| compound | symmetry | system | theory | lowest optical-branch frequency at the BZ center (negative for an imaginary mode) [cm-1] |
|---|---|---|---|---|
| Mn2AlSi | P4/mmm, tetragonal | - | DFT (PBEsol) | 215.7 |
| Ca2YS3 | P-3m1, trigonal | +3% strain along the [0001] axis, no transverse cell relaxation | HSE06 hybrid DFT | 111.0 |